A surface N atom (bonded to H and 2 Si; 3.5 Å below the adsorbate-free surface's top heavy atom) beside reacted MoF6 (split into F5Mo (on N) and F (on Si)) on amorphous Si$_3$N$_4$ with areal densities of 4.3 × 10¹⁴ NH$_2$/cm² and 4.3 × 10¹⁴ NH/cm² (coverage 0.86 per nm²) was studied in PBEsol ΔSCF on r2SCAN+rVV10 geometries (remark: its lab check passed, but had no case like this; one small patch, and a learned potential made the glass; the surface is metastable, as it has a lower form; other products may be lower), where its core-level N 1s binding energy (from the vacuum level of the adsorbate-free surface, calibrated to one measured line) equals 401.92 eV and its core-level N 1s binding-energy shift (relative to the substrate's own line) equals 0.75 eV.